Crystal	Space group	Functional	Mean electron mass [m_e]
AgCuAl2O4	#187	LDA (VWN)	0.74